The reaction HfCl4 → HfCl3* + Cl* at a full inhibitor layer of butanoic acid (bound by nPrCOOH + OH* → C4H7O2* + H2O; 5.0 per nm²) on amorphous HfO2 with 6.7 OH per 100 Å² of surface (10 Pa gas pressure, 1.19 nm² cell) was studied in transition-state theory on r2SCAN+rVV10 (remark: not checked against measurements; from a constrained structure, not a true saddle; in the adsorbed product the ligand only bridges to the surface; one patch of a glass that a learned potential made; other bonds change too; the inhibitors move aside, over an unknown barrier; the top may be a constrained point on the way into the layer; the top of the way in, as none of the reaction's own was located; with estimated vibrations), where its lg(k_rev/s⁻¹), T = 250 °C equals -1.2.
Within transition-state theory on rev-vdW-DF2//r2SCAN+rVV10, the reaction Ru(EtCp)(dmpd) → C14H19Ru* + H* (by C-H scission; Ru(EtCp)(dmpd) = (2,4-dimethylpentadienyl)(ethylcyclopentadienyl)ruthenium) at a full inhibitor layer of 3-hexyne (bound by hexyne → C6H9* + ½ H2; 2.7 per nm²) on bare Cu(111) (1.48 nm² cell, gas at 10 Pa) (remark: not checked against measurements; a product has no bond to the surface, and might desorb; an unconfirmed saddle; the inhibitors move aside, over an unknown barrier; with estimated vibrations) is found to have a lg(k_rev/s⁻¹), T = 250 °C of 9.4.
The reaction [C6H6N]* + AlHMe2 → Me* + [C6H6N]AlHMe* (AlHMe2 = hydridodimethylaluminium) at a full inhibitor layer of aniline (bound by aniline → C6H6N* + ½ H2; 4.5 per nm²), less one molecule per cell, on bare TiN(100) (1.78 nm² cell, gas at 10 Pa) was studied in transition-state theory on rev-vdW-DF2//r2SCAN+rVV10 (remark: not checked against measurements; a lower path may exist; from a constrained structure, not a true saddle; in the adsorbed product the ligand only bridges to the surface; its electronic state is in doubt; the top may be a constrained point on the way into the layer; the top of the way in, as none of the reaction's own was located; with estimated vibrations), where its lg(k_rev/s⁻¹), T = 250 °C equals 5.4.
The reaction HfCl4 → HfCl3* + Cl* at a full inhibitor layer of isopropanol (bound by iPrOH → C3H7O* + ½ H2; 4.0 per nm²) on bare W(110) (1.48 nm² cell, gas at 10 Pa) was studied in transition-state theory on optB88-vdW//r2SCAN+rVV10 (remark: not checked against measurements; from a constrained structure, not a true saddle; the inhibitors move aside, over an unknown barrier; the top may be a constrained point on the way into the layer; with estimated vibrations), where its lg(k_rev/s⁻¹), T = 250 °C equals 1.0.
Within transition-state theory on rev-vdW-DF2//r2SCAN+rVV10, the reaction Mo(MeCp)(CO)(NO)* + H2 → MoH(MeCp)(CO)(NO)* + H* (with that H on an atom that held the fragment, with further changes of bonds) on amorphous MoO3 with 4.1 OH per nm² (a model of molybdenum's native oxide), carrying the product of Mo(MeCp)(CO)2(NO) → Mo(MeCp)(CO)(NO)* + CO (10 Pa gas pressure, 1.46 nm² cell) (remark: not checked against measurements; a spin crossing wasn't calculated; one patch of a glass that a learned potential made; other bonds change too; the precursor's own reaction is doubtful) is found to have a lg(k_rev/s⁻¹), T = 250 °C of 3.6.
The reaction Ru(dmbd)(CO)3 → C9H9O3Ru* + H* (by C-H scission, on the surface's metal atoms; Ru(dmbd)(CO)3 = tricarbonyl(2,3-dimethylbutadiene)ruthenium) on (110) face of molybdenum with a half monolayer of atomic oxygen adsorbed in threefold hollow positions (2×1 periodicity) (10 Pa gas pressure, 1.12 nm² cell) was studied in transition-state theory on r2SCAN+rVV10 (remark: this method missed its lab check on sticking probabilities), where its lg(k_rev/s⁻¹), T = 250 °C equals 8.7 and its log10 of the fraction of impinging molecules that react at 250 °C equals -1.4.
The reaction Si(OH)(OtBu)3 → C12H27O4Si* + H* (by O-H scission; Si(OH)(OtBu)3 = tris(tert-butoxy)(hydroxy)silane) at a full inhibitor layer of (dimethylamino)trimethylsilane (bound by SiMe3(NMe2) → SiC5H14N* + ½ H2; 1.9 per nm²), less one molecule per cell, on bare Ru(0001) slab (10 Pa gas pressure, 1.57 nm² cell) was studied in transition-state theory on r2SCAN+rVV10 (remark: not checked against measurements; an unconfirmed saddle; with estimated vibrations), where its lg(k_rev/s⁻¹), T = 250 °C equals 8.9 and its log10 of the fraction of impinging molecules that react at 250 °C equals 0.0.
The reaction HfCl4 → HfCl3* + Cl* at a full inhibitor layer of aniline (bound by aniline + OH* → C6H6N* + H2O; 4.9 per nm²), less one molecule per cell, on wurtzite ZnO(0001) surface hydroxylated with 5.6 OH/nm² at bridging sites (10 Pa gas pressure, 1.44 nm² cell) was studied in transition-state theory on optB88-vdW//r2SCAN+rVV10 (remark: not checked against measurements; a product has no bond to the surface, and might desorb; a surface atom is drawn up, over an unknown barrier; from a constrained structure, not a true saddle; other bonds change too; the polar slab has an unscreened field; the top may be a constrained point on the way into the layer; with estimated vibrations), where its lg(k_rev/s⁻¹), T = 250 °C equals -6.5.
Within transition-state theory on rev-vdW-DF2//r2SCAN+rVV10, the reaction O-H* + Ru(C6H6)(chd) → O-Ru(C6H6)(chd·H)* (Ru(C6H6)(chd) = (benzene)(1,3-cyclohexadiene)ruthenium) on amorphous Al2O3 with 7.2 OH per 100 Å² of surface (10 Pa gas pressure, 1.11 nm² cell) (remark: this method missed its lab check on sticking probabilities; a lower path may exist; one patch of a glass that a learned potential made; other bonds change too; the slab has a lower form) is found to have a lg(k_rev/s⁻¹), T = 250 °C of 3.3.
The reaction Ru(C5H5)* + H2 → RuH(C5H5)* + H* (with that H on an atom that held the fragment) on amorphous Ta2O5 (4.7 OH nm⁻²) after the ligand exchange O-H* + RuCp2 → O-Ru(C5H5)* + CpH (10 Pa gas pressure, 1.27 nm² cell) was studied in transition-state theory on rev-vdW-DF2//r2SCAN+rVV10 (remark: not checked against measurements; one patch of a glass that a learned potential made; the slab has a lower form), where its lg(k_rev/s⁻¹), T = 250 °C equals 6.5.